MS2 predicts that ordered Si$_{0.5}$Ge$_{0.5}$ (P$\bar{6}$m2, No. 187) (biaxially strained by -1.5% in the (10$\bar{1}$0) plane, cell otherwise fixed) has a total energy per atom referenced to zero strain of 6.898 meV atom⁻¹ and a mean biaxial stress (tension positive) of -3.599 GPa. PBEsol gives Au$_4$LaRbO$_8$ (I$\bar{4}$, No. 82) (biaxially strained by -3.6% in the (001) plane, cell otherwise fixed) a total energy per atom referenced to zero strain of 27.75 meV atom⁻¹ and a mean biaxial stress (tension positive) of -8.859 GPa. MACE-MPA-0 (machine-learned potential) gives Al2PSb (R3m) (+1% biaxial strain in the (0001) plane) a total energy per atom referenced to zero strain of 1.997 meV atom⁻¹ and a mean biaxial stress (tension positive) of 1.282 GPa. MACE-MPA-0 (machine-learned potential) predicts that Pd$_2$BaPAs (P4/mmm, No. 123) (biaxially strained by +3% in the (001) plane, cell otherwise fixed) has a total energy per atom referenced to zero strain of 15.10 meV atom⁻¹ and a mean biaxial stress (tension positive) of 3.365 GPa. CHGNet 0.3.0 (machine-learned potential) predicts that NiAs-type CrSe (+1.8% shear, axes [1$\bar{1}$00] and [0001]) (remark: not the ground state) has a total energy per atom referenced to zero strain of 0.619 meV atom⁻¹ and a τ of 0.506 GPa. RPBE predicts that Ruddlesden-Popper Ba2ZrO4 (I4/mmm) (-1.5% uniaxial strain along [110]) (remark: doubtful: it includes the strain energy of another functional's geometry) has a total energy per atom referenced to zero strain of 3.651 meV atom⁻¹. rigid-ion Morse (force field) gives BaCaSn2O6 (P4/mmm) (-2.4% biaxial strain in the (001) plane) a total energy per atom referenced to zero strain of 17.04 meV atom⁻¹ and a mean biaxial stress (tension positive) of -8.896 GPa. PBEsol gives rhombohedral BiAgSe$_2$ (R$\bar{3}$m, No. 166) (biaxially strained by +2.4% in the (11$\bar{2}$0) plane, cell otherwise fixed) a total energy per atom referenced to zero strain of 11.73 meV atom⁻¹ and a mean biaxial stress (tension positive) of 3.009 GPa.